Formula  Space group  Method  Computed band gap Eg [eV]
Au1 C2 Cu1 V4  P-6m2  HISS  0.00